First-principles data

glassy InGaZnO<sub>4</sub>, Zn atom (with a share of the trapped electrons; neighbours O at 1.85, 1.88 and 1.95 Å; nearest metal In at 2.89 Å; 3.29 Å from the defect) at an O vacancy (charge 0; the missing O was bonded to 2 Ga and 1 Zn; nearest metals In at 2.1 Å, Zn at 2.1 Å, Ga at 2.2 Å, Ga at 2.9 Å and In at 3.2 Å) | r2SCAN (remark: a learned potential made the glass) | n<sub>s</sub>(defect) − n<sub>s</sub>(no defect) within the same atom's sphere 0.06